Calculations on a nanosheet of ZrSeTe [P3m1] (4 layers) with optB86b-vdW yield an electronic DOS in a window of about ±0.2 eV centered on the Fermi energy of 0.256 states/eV per atom.
With SevenNet-l3i5 (machine-learned potential), we obtain for the Al_Ga (q = 0) defect (site 2 of 2) in Ga2AlAs3 [P3m1] (24-atom cell, from the pure elements) an E_form of -0.3 eV.